Computed values

Within GGA-PBEsol, scandium tantalate (ScTaO₄) in No. 4 is found to have a ⟨d⟩ from the Sc site to its 7 NNs of 2.153 Å.